{"formula": "Ca2Pd2ZnGa", "sg": "Ibam", "xc": "r2SCAN", "perceptual lightness L*": 87, "CIELAB red-green coordinate a*": -3, "color parameter b*": 14, "CIE 1976 a,b chroma": 15}
{"formula": "In4Au2Yb", "sg": "P21/m, monoclinic", "xc": "r2SCAN", "perceptual lightness L*": 85, "CIELAB red-green coordinate a*": -1, "color parameter b*": 0.00, "CIE 1976 a,b chroma": 1}
{"formula": "Pd2ErGe", "sg": "Pnma, orthorhombic", "xc": "r2SCAN", "perceptual lightness L*": 78, "CIELAB red-green coordinate a*": -1, "color parameter b*": 5, "CIE 1976 a,b chroma": 5}
{"formula": "Ru2Si", "sg": "Pnma", "xc": "r2SCAN", "perceptual lightness L*": 82, "CIELAB red-green coordinate a*": 0.00, "color parameter b*": 0.00, "CIE 1976 a,b chroma": 0.00}
{"formula": "Pt2Cu3Zn3", "sg": "Pmmm", "xc": "r2SCAN", "perceptual lightness L*": 82, "CIELAB red-green coordinate a*": 3, "color parameter b*": 10, "CIE 1976 a,b chroma": 10}
{"formula": "Mg2PdAu8", "sg": "C2/m", "xc": "r2SCAN", "perceptual lightness L*": 84, "CIELAB red-green coordinate a*": 2, "color parameter b*": 15, "CIE 1976 a,b chroma": 15}
{"formula": "Au2MgSc", "sg": "Fm-3m, cubic", "xc": "r2SCAN", "perceptual lightness L*": 77, "CIELAB red-green coordinate a*": 6, "color parameter b*": 12, "CIE 1976 a,b chroma": 13}
{"formula": "Bi2IrMg6", "sg": "P-62m, hexagonal", "xc": "r2SCAN", "perceptual lightness L*": 76, "CIELAB red-green coordinate a*": 0.00, "color parameter b*": 4, "CIE 1976 a,b chroma": 4}
{"formula": "CrMoB", "sg": "Pnma, orthorhombic", "xc": "r2SCAN", "perceptual lightness L*": 79, "CIELAB red-green coordinate a*": 0.00, "color parameter b*": 2, "CIE 1976 a,b chroma": 2}
{"formula": "RhIn2S4", "sg": "Imma, orthorhombic", "xc": "r2SCAN", "perceptual lightness L*": 58, "CIELAB red-green coordinate a*": -2, "color parameter b*": -6, "CIE 1976 a,b chroma": 7}
{"formula": "Ga5Ti2Zr", "sg": "I4/mmm, tetragonal", "xc": "r2SCAN", "perceptual lightness L*": 78, "CIELAB red-green coordinate a*": 2, "color parameter b*": 0.00, "CIE 1976 a,b chroma": 2}
{"formula": "Pd4AcH6", "sg": "P1, triclinic", "xc": "r2SCAN", "perceptual lightness L*": 67, "CIELAB red-green coordinate a*": 1, "color parameter b*": 5, "CIE 1976 a,b chroma": 5}
{"formula": "Pt2Zn2O7", "sg": "Fd-3m, cubic", "xc": "r2SCAN", "perceptual lightness L*": 43, "CIELAB red-green coordinate a*": 5, "color parameter b*": -9, "CIE 1976 a,b chroma": 11}
{"formula": "BaMg3Ga", "sg": "P21/m", "xc": "r2SCAN", "perceptual lightness L*": 84, "CIELAB red-green coordinate a*": 0.00, "color parameter b*": -3, "CIE 1976 a,b chroma": 3}
{"formula": "YSc5Sb6", "sg": "C2/m", "xc": "r²SCAN+rVV10", "perceptual lightness L*": 72, "CIELAB red-green coordinate a*": 1, "color parameter b*": 0.00, "CIE 1976 a,b chroma": 1}
{"formula": "Mg4Pt5Cu", "sg": "P4/mmm", "xc": "r2SCAN", "perceptual lightness L*": 82, "CIELAB red-green coordinate a*": 1, "color parameter b*": 1, "CIE 1976 a,b chroma": 2}